{"compound": "Ga3Zn9W2", "space_group": "P-3m1, trigonal", "method": "r2SCAN meta-GGA", "formation energy from the elements [eV/atom]": -0.04}
{"compound": "Pd8SiAs2", "space_group": "C2/m, monoclinic", "method": "r2SCAN meta-GGA", "unscreened plasma energy of the conduction electrons [eV]": 4.27, "unscreened plasma energy (minimum over polarisation directions) [eV]": 3.39, "energy of the lowest plasmon mode [eV]": 16.04, "−ε′/ε″ (633 nm)": 0.20, "solar absorptance of an opaque sample [%]": 41, "luminous transmittance of a 10 nm thick film [%]": 27}